amorphous InGaZnO4 of low density (5.24 g/cm³), Zn atom (with a share of the trapped electrons; neighbours O at 2.01, 2.02 and 2.03 Å; nearest metal Zn at 2.56 Å; 1.86 Å from the defect) at an O vacancy holding one H (charge -1; as H on metal; the missing O was bonded to 1 In and 2 Zn; nearest metals In at 1.7 Å, Zn at 1.8 Å, Zn at 1.9 Å, Zn at 2.5 Å and Zn at 3.2 Å) by HSE06 on r2SCAN geometries (remark: such values missed their lab check; a learned potential made the glass; metals trap two of the electrons, and in HSE06 such forms are almost never as stable as charge +1) → quadrupole coupling C_Q of ⁶⁷Zn -10.8 MHz, field-gradient asymmetry η 0.84